Computed values

compound & theory & Hirshfeld charge on the Ru in the first reactant [e] & Si-Cl distance (reacting bond in the second reactant) [Å] & Si-Cl Mayer bond order (reacting bond in the second reactant) & Hirshfeld charge on the Si in the second reactant [e] \\
\hline
vapor-phase conversion of RuH2(PF3)3 into RuH2(SiH2Cl)Cl(PF3)3 via SiH2Cl2 oxidative addition & ωB97X-D3(BJ) & 0.06 & 2.04 & 1.18 & 0.35 \\